Crystal, Case, Theory, Remark, "Core-level Mo 3d5/2 binding energy (from the Fermi level, calibrated to one measured line) [eV]", Core-level Mo 3d5/2 binding-energy shift (relative to the substrate's own line) [eV]
uncovered (110) face of molybdenum, "surface Mo atom (bonded to 10 Mo, and to S of the adsorbate; 0.1 Å above the adsorbate-free surface's top heavy atom; one of 2 alike) beside intact adsorbed MeSH, coverage 0.89 per nm²", PBEsol ΔSCF on r²SCAN+rVV10 geometries, "its lab check passed, but had no case like this; at best metastable, as a reacted form is lower", 227.71, -0.18